## N_O in amorphous In-Ga-Zn-O (In:Ga:Zn = 4:1:1), at an O site originally bonded to Ga at 1.85 Å, Ga at 1.87 Å, In at 2.13 Å
HSE06 results
remark: a learned potential made the glass; not checked against measurements, and a related check on crystals missed; one site in one model
transition level (+/-) above E$_{v}$: 1.44 eV

## cubic indium oxide, oxygen-site nitrogen, charge +3, spin 1, about C1 symmetry, nucleus: In with 5 O at 2.06 to 2.37 Å and 1 N at 2.32 Å, 2.32 Å from the atom with the most spin
PBEsol on HSE06 geometries results
remark: the isotropic part lacks core polarization
isotropic hyperfine coupling constant a$_{iso}$ for ¹¹⁵In: -3.50 MHz
¹¹⁵In dipolar hyperfine coupling T (A∥ = A$_{iso}$ + 2T): 5.95 MHz

## bare Ir(111), O atom (bonded to S, and to Ir of the surface) of intact adsorbed SO2, coverage 0.98 per nm²
r2SCAN ΔSCF on r2SCAN+rVV10 geometries results
remark: not checked against measurements
O 1s core-electron binding energy shift (ΔCEBE) relative to O bound to S in an isolated SO$_{2}$ molecule once the adsorbate-free substrate's work function is added: -4.07 eV
initial-state contribution to the O 1s core-level shift relative to O bonded to S in gas-phase SO$_{2}$, with the work function of the adsorbate-free surface added: -0.13 eV
O 1s BE shift due to final-state effects, referenced to O bound to S in SO$_{2}$ vapor (WF of the adsorbate-free surface added to the BE): -3.94 eV

## dissociative ionization of gaseous ZrHCl$_{2}$ into ZrCl$_{2}$ + H⁺ + 2 e⁻ by electron impact
CCSD(T)//ωB97X-D3(BJ) results
remark: not checked against measurements
thermochemical threshold E$_{th}$(0 K): 16.71 eV

## removal of one oxygen atom from an isolated VOF molecule to leave VF
CCSD(T)//ωB97X-D3(BJ) results
remark: not checked against measurements; some of this molecule's thresholds have a large triples correction
energy required to break the bond at T = 0 K: 6.67 eV

## OH-terminated amorphous SiO$_{2}$ (4.1 OH nm⁻²), reaction Mo(CO)6 → Mo(CO)5* + CO at a full inhibitor layer of butyl(dimethylamino)dimethylsilane (bound by SiMe2(nBu)(NMe2) + H* → SiC6H15* + C2H7N; 2.1 per nm²), less one molecule per cell,, 1.45 nm² cell, gas at 10 Pa
transition-state theory on ωB97M-V//r2SCAN+rVV10 results
remark: not checked against measurements; one patch of a glass that a learned potential made; the slab has a lower form; with estimated vibrations
activation energy for reaction out of the adsorbed state from the Arrhenius equation at 250 °C: 1.27 eV
log10 of the forward rate constant from the adsorbed state (s⁻¹) at 250 °C: 0.0
log10 of the reverse rate constant in s⁻¹ at 250 °C: 7.1
Arrhenius activation energy for desorption of the gaseous product at 250 °C: 0.13 eV
base-10 logarithm of the product desorption rate constant in s⁻¹ at 250 °C: 12.3
lg of the reactive collision probability at the surface at 250 °C: -11.7

## reaction cyclo[C(CH3)CH2CH2CHCH]* → MeCpH* + H* on Al/Sc-terminated Al3Sc(111), MeCpH: 1-methylcyclopentadiene
rev-vdW-DF2 results
breaking C-H bond distance at the TS: 1.66 Å
imaginary frequency of the transition state (magnitude, rigid slab): 700 cm-1
net QTAIM charge on the adsorbate in the transition state: -0.77 e
ΔZPE‡ (forward): -0.16 eV

## a-InGaZnO$_{4}$ (cooling rate 3 K/ps), O atom (bonded to 2 In and 1 Zn; 3.05 Å from the defect) at an O vacancy holding one H (charge +1; as H on metal; the missing O was bonded to 2 Ga and 1 Zn; nearest metals Ga at 1.7 Å, Zn at 1.8 Å, Ga at 2.1 Å, Zn at 3.6 Å and In at 3.6 Å)
r²SCAN results
remark: not checked against measurements; a learned potential made the glass; includes a lasting rearrangement of the glass; without the cell's charged background, about 0.2 eV higher per unit of positive charge; with the core hole its sign may differ
initial-state O 1s core-level shift (CLS) from the mean O binding energy in the defect-free film: -0.47 eV
change in the atom's initial-state O 1s binding energy on introducing the defect: 0.14 eV